crystal  system  functional  remark  result
gas-phase reaction MoOI3 → MoOI2 + I  -  RPBE//PBE0-D3(BJ)  not checked against measurements  reaction enthalpy at 298 K 200.9 kJ/mol
gas-phase reaction Al(iPr-amd)Cl2 → AlHCl2 + CH3CH(CH3)NC(CH3)NC(CH3)CH3  iPr-amd: N,N'-diisopropylacetamidinate  r2SCAN+rVV10//PBE0-D3(BJ)  not checked against measurements  reaction enthalpy at 298 K 317.3 kJ/mol
gas-phase reaction SiH2I2 → SiHI + HI  -  r2SCAN-D4//PBE0-D3(BJ)  -  reaction enthalpy at 298 K 266.3 kJ/mol
gas-phase reaction Al(CH3CH2CH2CH2)(CH3)2 → Al(C2H4)(CH3)2 + C2H5  -  optB88-vdW//PBE0-D3(BJ)  not checked against measurements  reaction enthalpy at 298 K 288.7 kJ/mol
the gas-phase oxidative addition Co(CO)3 + NH3 → CoH(NH2)(CO)3  -  r2SCAN-D4//ωB97X-D3(BJ)  the same calculation in ωB97M-V missed its lab check on transition metals' reaction enthalpies; a species has a lower, rearranged form  reaction enthalpy at 298 K 15.0 kJ/mol
gas-phase reaction Sr(OEt)2 → Sr(OH)(OEt) + C2H4  -  CCSD(T)//PBE0-D3(BJ)  not checked against measurements  reaction enthalpy at 298 K 52.0 kJ/mol
gas-phase reaction ZrCl3(OtBu) → ZrCl3(OH) + Me2C=CH2  -  CCSD(T)//PBE0-D3(BJ)  not checked against measurements  reaction enthalpy at 298 K 87.9 kJ/mol
gas-phase reaction CH3NCNCH3 → CH3NC + CH3N  -  CCSD(T)//PBE0-D3(BJ)  not checked against measurements  reaction enthalpy at 298 K 316.0 kJ/mol
gas-phase reaction PH2(OtBu) → PH2(OH) + Me2C=CH2  -  PBE0-D3(BJ)  not checked against measurements  reaction enthalpy at 298 K 71.9 kJ/mol; reaction entropy at 298 K and 1 bar 177 J/(mol K)
gas-phase reaction Si3H8 + H2O → SiH(SiH3)2(OH) + H2  -  ωB97M-V//PBE0-D3(BJ)  -  reaction enthalpy at 298 K -55.8 kJ/mol; Gibbs energy of reaction at 298 K and 1 bar -51 kJ/mol; Gibbs energy of reaction at 500 K and 1 bar -49 kJ/mol; Gibbs energy of reaction at 700 K and 1 bar -47 kJ/mol
gas-phase reaction InH2(OiPr) → InH3 + Me2CO  -  ωB97M-V//PBE0-D3(BJ)  not checked against measurements  reaction enthalpy at 298 K 81.7 kJ/mol; Gibbs energy of reaction at 298 K and 1 bar 37 kJ/mol; Gibbs energy of reaction at 500 K and 1 bar 6 kJ/mol; Gibbs energy of reaction at 700 K and 1 bar -24 kJ/mol
gas-phase reaction Al(CH3CH(CH2)CH3)2Br → Al(CH3CH(CH2)CH3)(CH3)Br + CH3CHCH2  -  ωB97M-V//PBE0-D3(BJ)  not checked against measurements  reaction enthalpy at 298 K 80.4 kJ/mol